orthorhombic NiCoWFe (Cmme)
functional: DFT-LDA
remark: doubtful: it includes the strain energy of another functional's geometry
energy of mixing from W2CoNi and Fe2CoNi in the Pmmm structure: -119.0 meV/atom